Computed values

MgMn4O8 (P-1) was studied in r2SCAN+U, where its TMF equals 187 K.
The Ti 2p level in B19 TiPt (#51) (reference: titanium, in space group 194) was studied in r2SCAN, where its XPS binding energy shift equals 0.15 eV and its core-hole screening contribution to the binding energy shift equals -0.35 eV.
Within r2SCAN, Cd2ZnS3 (Imm2) is found to have a root-mean-square displacement of sulfur atoms along a at 298 K of 0.110 Å, an rms vibrational amplitude of S in the b direction at 298 K of 0.107 Å and a root-mean-square displacement of sulfur along the c axis at 298 K of 0.112 Å.
In3 Pt1 Si2 Y3 (#189) was studied in r2SCAN, where its EFG Vzz (Pt) equals 1.31 ×10²¹ V/m² and its η of the EFG at Pt equals 0.00.